First-principles data

hybrid DFT (HSE06) predicts that TaSbO5 (space group No. 10) has a calculated electronic band gap of 2.50 eV.
mBJ gives ScPb2BiO6 (space group Amm2) (on the lattice of ScPb2NbO6) a calculated electronic band gap of 0.55 eV.